DFT results

compound; symmetry; case; functional; remark; result
InAl2P2As; P3m1; -; rSCAN; -; calculated smallest direct gap 2.150 eV
A15 SnMo3; -; -2% biaxial strain parallel to (001); TM; -; density of states within about 0.2 eV of the Fermi level 0.582 states/eV per atom
Zn2Rb2OSe2; C2/m, #12; -; HSE06; -; highest zone-centre vibration of the computed cell 650.1 cm⁻¹
W2VCN2; C2, #5; external pressure of 5 GPa; r²SCAN; without LO-TO splitting; highest zone-center phonon 738 cm-1
InMgAgSe3; Cm, #8; -; GGA-PBEsol; -; formation energy -0.63 eV/atom
SnMgPb2Te4; R3m, #160; +1% biaxial strain parallel to (11-20); r²SCAN; -; lowest optical phonon at the zone centre (negative if imaginary) 33.23 cm⁻¹
TlCdInI3Br3; P1; -; optB88-vdW; -; volume 37.5 Å³/atom
Ti3Cu2; I4/mmm; -; PET-OMat-S (machine-learned potential); -; bulk modulus 119 GPa
AuPd3; Cmmm, #65; -; LDA; -; density of states within about 0.2 eV of the Fermi level 1.421 states/eV per atom
Au5Ta; C2/m, #12; external pressure of 9 GPa; GGA-PBEsol; -; volume 16.4 Å³/atom
Cd4ZnS3Te2; P1, #1; -; GGA-PBEsol; -; "hole mass (harmonic mean over directions) 0.219 m_e; shear modulus (Hill average) 18.05 GPa; Young's modulus (Hill average) 48.75 GPa; highest zone-centre vibration of the computed cell 288.1 cm⁻¹; energy of mixing from Zn5S3Te2 and Cd5S3Te2 in the C2 structure 3.412 meV/atom; Poisson's ratio (Hill average) 0.350"
Sn2TeSe6; C2/m, #12; -; r²SCAN+rVV10; -; calculated smallest direct gap 1.078 eV